Calculated properties

Within DFT (PBEsol), wurtzite Al0.67Sc0.33N co-doped with Mg (2.08% of cation sites) and Si (2.08% of cation sites) (fully relaxed, single Al30Sc16SiMgN48 SQS) (remark: the same calculation in r2SCAN+rVV10 missed its lab check) is found to have a k_t² of 23.8 %. wurtzite GaN with Li on 4.17% of the cation sites and Ta on 4.17% of the cation sites (stress-free, one quasi-random Ga44Li2Ta2N48 cell) was studied in HSE06 hybrid DFT (remark: not checked against measurements), where its k_t² equals 2.0 %. wurtzite AlN with Mg on 25% of the cation sites and Hf on 25% of the cation sites, with the dopants filling adjacent basal planes in turn (stress-free, Al24Mg12Hf12N48 cell) was studied in r2SCAN meta-GGA (remark: the same calculation in r2SCAN+rVV10 missed its lab check), where its k_t² equals 8.3 %. wurtzite GaN co-doped with Sr (8.33% of cation sites) and Sn (8.33% of cation sites) (fully relaxed, single Ga40Sr4Sn4N48 SQS) was studied in HSE06 hybrid DFT (remark: not checked against measurements), where its k_t² equals 1.7 %.